Calculated properties

r²SCAN+rVV10 predicts that rutile TiO2 ((100) film at +1% biaxial strain, space group C2/m) (remark: not checked against measurements; its symmetry isn't settled) has an elastic strain energy relative to the stress-free state of 6.7 meV per formula unit and a ⟨σ$_∥$⟩ (tension positive) of 3.4 GPa.